First-principles data

| compound | space group | case | functional | result |
|---|---|---|---|---|
| Ga3Co4Ge | R3, No. 146 | (21-31) facet | DFT (r2SCAN) | adsorption energy of H by r2SCAN -0.43 eV; adsorption energy of S by r2SCAN -1.71 eV; adsorption energy of H less that of S by r2SCAN 1.29 eV |
| BiTi3 | Cmcm, No. 63 | (010) facet | DFT (r2SCAN) | adsorption energy of H by r2SCAN -1.18 eV; adsorption energy of N by r2SCAN -3.66 eV; adsorption energy of H less that of N by r2SCAN 2.48 eV |
| NbHfB3 | Cmcm, No. 63 | (010) facet | DFT (r2SCAN) | adsorption energy of H by r2SCAN -1.09 eV; adsorption energy of OH by r2SCAN -2.121 eV; adsorption energy of H less that of OH by r2SCAN 1.03 eV |
| Ti2Sc2N3 | C2/m, No. 12 | (31-1) facet | DFT (r2SCAN) | adsorption energy of H by r2SCAN -0.989 eV |
| W5Al | Cmmm | (010) surface | DFT (r2SCAN) | adsorption energy of H by r2SCAN -0.90 eV; adsorption energy of S by r2SCAN -3.34 eV; adsorption energy of H less that of S by r2SCAN 2.44 eV |
| Fe3ZrGe2 | P6_3/mmc, No. 194 | (0001) facet | DFT (r2SCAN) | adsorption energy of H by r2SCAN -1.06 eV; adsorption energy of O by r2SCAN -3.00 eV; adsorption energy of H less that of O by r2SCAN 1.94 eV |
| Zr3Ge2 | P4/mbm, No. 127 | (001) facet, slab: large | DFT (r2SCAN) | adsorption energy of H by r2SCAN -1.26 eV |
| Ni15Mn4Sb | P4/mmm, No. 123 | (001) facet | DFT (r2SCAN) | adsorption energy of H by r2SCAN -0.425 eV; adsorption energy of CO by r2SCAN -1.40 eV; adsorption energy of H less that of CO by r2SCAN 0.98 eV |
| Nb3ZrC4 | R-3m, No. 166 | (01-18) facet | DFT (r2SCAN) | adsorption energy of H by r2SCAN -0.07 eV; adsorption energy of N by r2SCAN -0.13 eV; adsorption energy of H less that of N by r2SCAN 0.06 eV |
| antiperovskite PdCo3N | - | (100) facet | DFT (r2SCAN) | adsorption energy of H by r2SCAN -1.11 eV; adsorption energy of S by r2SCAN -3.02 eV; adsorption energy of H less that of S by r2SCAN 1.91 eV |
| Y6Se3S2 | R-3m | (01-111) surface | DFT (r2SCAN) | adsorption energy of H by r2SCAN -1.28 eV; adsorption energy of Cl by r2SCAN -3.42 eV; adsorption energy of H less that of Cl by r2SCAN 2.14 eV |
| BiNiHf | F-43m, No. 216 | (111) facet, slab: large | DFT (r2SCAN) | adsorption energy of H by r2SCAN -0.866 eV |
| PdRhNb6 | Pm-3, No. 200 | - | DFT (r2SCAN) | adsorption energy of H by r2SCAN -0.972 eV |
| GaAu4Cu | Cmmm, No. 65 | (131) facet | DFT (r2SCAN) | adsorption energy of H by r2SCAN -0.05 eV; adsorption energy of S by r2SCAN -0.95 eV; adsorption energy of H less that of S by r2SCAN 0.90 eV |
| MoGaO2 | P2/c, No. 13 | (100) facet | DFT (r2SCAN) | adsorption energy of H by r2SCAN -0.21 eV; adsorption energy of OH by r2SCAN -0.807 eV; adsorption energy of H less that of OH by r2SCAN 0.60 eV |
| Dy4As3S | I4/mmm, No. 139 | (100) facet | DFT (r2SCAN) | adsorption energy of H by r2SCAN 0.60 eV; adsorption energy of NH2 by r2SCAN -0.39 eV; adsorption energy of H less that of NH2 by r2SCAN 0.99 eV |
| Ni4ScBaP4 | P4/mmm, No. 123 | (001) facet | DFT (r2SCAN) | adsorption energy of H by r2SCAN 0.09 eV; adsorption energy of S by r2SCAN -1.493 eV; adsorption energy of H less that of S by r2SCAN 1.58 eV |
| Au4Cu3 | I4/mmm, No. 139 | (001) facet, slab: large | DFT (r2SCAN) | adsorption energy of H by r2SCAN 0.19 eV; adsorption energy of OOH by r2SCAN 4.359 eV; adsorption energy of H less that of OOH by r2SCAN -4.17 eV |
| perovskite-type VCdO3 | - | (120) facet | DFT (r2SCAN) | adsorption energy of H by r2SCAN -0.59 eV |
| β′-molybdic anhydride | P2_1/c, No. 14 | (001) facet | DFT (r2SCAN) | adsorption energy of H by r2SCAN -0.76 eV |
| D03 GaFe3 | Fm-3m, No. 225 | (110) facet | DFT (r2SCAN) | adsorption energy of H by r2SCAN -0.80 eV; adsorption energy of S by r2SCAN -2.58 eV; adsorption energy of H less that of S by r2SCAN 1.78 eV |
| Pd4YSi2 | P4_2/mnm, No. 136 | (211) facet | DFT (r2SCAN) | adsorption energy of H by r2SCAN -0.47 eV; adsorption energy of CO by r2SCAN -1.606 eV; adsorption energy of H less that of CO by r2SCAN 1.14 eV |
| cubic perovskite strontium ferrate(IV) | - | (110) facet | DFT (r2SCAN) | adsorption energy of H by r2SCAN -1.81 eV; adsorption energy of CH3 by r2SCAN -0.57 eV; adsorption energy of H less that of CH3 by r2SCAN -1.24 eV |
| Ni6Gd3Si2 | Im-3m, No. 229 | (110) facet | DFT (r2SCAN) | adsorption energy of H by r2SCAN -1.236 eV; adsorption energy of CO by r2SCAN -2.64 eV; adsorption energy of H less that of CO by r2SCAN 1.40 eV |